formula & method & remark & log10 of the forward rate constant in s⁻¹ (200 °C) & log10 of the forward rate constant in s⁻¹ (300 °C) & log10 of the forward rate constant in s⁻¹ (400 °C) & log10 of the backward rate constant in s⁻¹ (300 °C, per site at unit coverages) \\
\hline
CH₃C(CH₂)C(CH₂)CH₂* → CH₃C(CH)C(CH₂)CH₂* + H* on Ru(10-15) & harmonic transition-state theory on optB88-vdW//rev-vdW-DF2 & the same calculation in rev-vdW-DF2 missed its lab check on barriers & 7.3 & 8.3 & 9.0 & 6.4 \\
the reaction CH2CH(C)O* → CHCH(C)O* + H* on Mo(111) & harmonic transition-state theory on rev-vdW-DF2 & this method missed its lab check on barriers & 7.2 & 8.2 & 8.9 & 3.8 \\